Calculations on Zn7S4Se3 [R3m] (R3m order with 29% unlike pairs) with DFT-PBEsol yield a formation energy of -0.74 eV per atom.
With vdW-DF-C09, we obtain for silver iron oxide [Cmcm] a largest spin moment on one atom of 3.717 μB.
With DFT-PBE, we obtain for L12 SnPd3 [Pm-3m] (under uniaxial strain of +1% in the [111] direction, other dimensions fixed) a lowest optical phonon at the zone centre (negative if imaginary) of 96.97 cm⁻¹.
Experiment gives unstrained SiC (4H, P63mc) a hole mass of 1 m_e (density-of-states). Calculations on 4H-carborundum (uniaxial strain ∥ [0001]: +3%) with DFT (r2SCAN) yield a hole mass (harmonic mean over directions) of 0.658 m_e, an energy relative to the unstrained cell of 15.71 meV/atom and a uniaxial stress, positive in tension of 15.92 GPa.
Experimentally, Ga2Pt (Fm-3m) has a = 5.92 Å (fluorite, 298 K). With DFT-PBE, we obtain for CaF2-type Ga2Pt a mean distance to the nearest neighbour of 2.602 Å, a lattice constant a of 6.010 Å and a mean distance from the Ga site to its 4 nearest neighbours of 2.602 Å.
With PBE+D3(BJ), we obtain for Al2SeS [P-6m2] (-1.2% (0001) biaxial strain) a lattice constant a of 3.593 Å, a lattice constant c of 16.08 Å, a density of 3.047 g/cm³, a mean distance to the nearest neighbour of 2.370 Å, a shortest distance from S to its first shell of neighbours of 2.324 Å and a longest distance from S to its first shell of neighbours of 2.324 Å.
With optB88-vdW, we obtain for HfTaC [P3m1] (remark: doubtful: it includes the strain energy of another functional's geometry) a formation energy of -0.67 eV per atom.
With DFT-PBE, we obtain for Sn3Sb2 [Pn-3m] a volume of 37.7 Å³ per atom.
With PET-OMat-S (machine-learned potential), we obtain for Zn2Hg2S3Se [P3m1] a lowest optical phonon at the zone centre (negative if imaginary) of 17.97 cm⁻¹.
With DFT (r2SCAN), we obtain for SnSi4C3Ge2 [P3m1] a density of states within about 0.2 eV of the Fermi level of 0.135 states/eV per atom.
With LAK, we obtain for MgZn2O3 [P3m1] (P3m1 order with 17% unlike pairs) (remark: doubtful: it includes the strain energy of another functional's geometry) a formation energy of -2.18 eV per atom.
With rVV10, we obtain for Ga4TeSeS2 [P3m1] (+1.5% biaxial strain in the (0001) plane) a lattice constant a of 3.899 Å, a lattice constant c of 15.73 Å, a density of 4.407 g/cm³, a mean distance to the nearest neighbour of 2.493 Å, a shortest distance from S to its first shell of neighbours of 2.448 Å and a longest distance from S to its first shell of neighbours of 2.452 Å.